Calculated properties

We ran DFT-r2SCAN on GaNPbSr2 (P2_1/m) and found that its rigidity modulus is 29 GPa and its elastic modulus is 72 GPa.
We ran DFT-r2SCAN on Hf6InN3 (P2_1/m) and found that its rigidity modulus is 83 GPa and its elastic modulus is 213 GPa.
We ran r²SCAN+D4 on ClFO2W (Cc) and found that its ρ is 5.12 g/cm^3 and its formation energy with respect to competing phases is 19 meV atom⁻¹.
When CaO3Si (P2_1/c) is calculated with DFT-HSE06, the computed direct band gap is 6.82 eV.
When orthorhombic SiSr2 is calculated with DD-RSH-CAM with spin-orbit coupling, the computed DD-RSH-CAM Eg(min. direct) − Eg(fundamental) is 0.00 eV.
We ran DFT-r2SCAN on the (001) surface of Ba2InBi3 (Pnma) and found that its vacuum work function is 3.09 eV.
When FeO9Rh2Sr4 (P321) is calculated with DFT-r2SCAN, the computed band-gap energy is 0.47 eV.
When Ca3O7Sn2 (Cmc2_1) is calculated with DFT-r2SCAN, the flatness of the equilibrium crystal habit is 1.16, the Wulff area fraction of the main facet family is 36 % and the average surface energy γ_avg of the Wulff particle is 1.20 J/m2.